- BiCrO₄ (Cmcm): r²SCAN+U shifted to the HSE06 gap zero-frequency electronic refractive index 2.22, high-frequency relative permittivity 4.95, refractive index at 589 nm 2.34, zero-frequency electronic birefringence Δn(0) 0.213, 589 nm birefringence 0.250, direct absorption edge (α = 1 μm⁻¹) 2.42 eV
- Cs2ThS3 (C2/m): r²SCAN+rVV10 shifted to the HSE06 gap zero-frequency electronic refractive index 2.09, high-frequency relative permittivity 4.37, refractive index at 589 nm 2.18, zero-frequency electronic birefringence Δn(0) 0.038, 589 nm birefringence 0.048, Vd 17
- K₂LaTe₄Y (P2/m): r²SCAN+rVV10 shifted to the HSE06 gap zero-frequency electronic refractive index 2.47, high-frequency relative permittivity 6.08, refractive index at 589 nm 2.76, zero-frequency electronic birefringence Δn(0) 0.163, 589 nm birefringence 0.290, direct absorption edge (α = 1 μm⁻¹) 2.69 eV
- AcNaPb₂S₄ (I4/mmm): r²SCAN shifted to the HSE06 gap + spin-orbit coupling zero-frequency electronic refractive index 3.26, high-frequency relative permittivity 10.6, refractive index at 589 nm 3.54, zero-frequency electronic birefringence Δn(0) 0.060, 589 nm birefringence 0.098, direct absorption edge (α = 1 μm⁻¹) 0.74 eV
- AgK₃S₂ (R-3c): r²SCAN+rVV10 shifted to the HSE06 gap zero-frequency electronic refractive index 1.88, high-frequency relative permittivity 3.52, refractive index at 589 nm 1.95, zero-frequency electronic birefringence Δn(0) 0.209, 589 nm birefringence 0.245, Vd 16
- Cl₇Lu₃S (P3m1): r²SCAN+rVV10 shifted to the HSE06 gap zero-frequency electronic refractive index 1.85, high-frequency relative permittivity 3.43, refractive index at 589 nm 1.89, zero-frequency electronic birefringence Δn(0) 0.062, 589 nm birefringence 0.069, Vd 33
- CaHfTi2O7 (P-1): r²SCAN shifted to the HSE06 gap zero-frequency electronic refractive index 2.15, high-frequency relative permittivity 4.63, refractive index at 589 nm 2.21, zero-frequency electronic birefringence Δn(0) 0.084, 589 nm birefringence 0.090, Vd 27
- C₈H₁₃CdCl₂N₅O₄ (P-1): r²SCAN+rVV10 shifted to the HSE06 gap zero-frequency electronic refractive index 1.73, high-frequency relative permittivity 3.01, refractive index at 589 nm 1.77, zero-frequency electronic birefringence Δn(0) 0.233, 589 nm birefringence 0.266, Vd 27
- barium oxalate (P-1): r²SCAN shifted to the HSE06 gap zero-frequency electronic refractive index 1.68, high-frequency relative permittivity 2.82, refractive index at 589 nm 1.70, zero-frequency electronic birefringence Δn(0) 0.283, 589 nm birefringence 0.301, Vd 51
- Bi₃RbS₅ (Pnma): r²SCAN shifted to the HSE06 gap + spin-orbit coupling zero-frequency electronic refractive index 3.22, high-frequency relative permittivity 10.4, refractive index at 589 nm 4.02, zero-frequency electronic birefringence Δn(0) 0.191, 589 nm birefringence 0.494, direct absorption edge (α = 1 μm⁻¹) 1.68 eV
- As₂Cs₂O₈Zr (P-3): r²SCAN shifted to the HSE06 gap zero-frequency electronic refractive index 1.66, high-frequency relative permittivity 2.77, refractive index at 589 nm 1.68, zero-frequency electronic birefringence Δn(0) 0.007, 589 nm birefringence 0.007, Vd 47
- Br₈K₃Na₃Sc (R-3m): r²SCAN+rVV10 shifted to the HSE06 gap zero-frequency electronic refractive index 1.67, high-frequency relative permittivity 2.80, refractive index at 589 nm 1.69, zero-frequency electronic birefringence Δn(0) 0.019, 589 nm birefringence 0.017, direct absorption edge (α = 1 μm⁻¹) 1.67 eV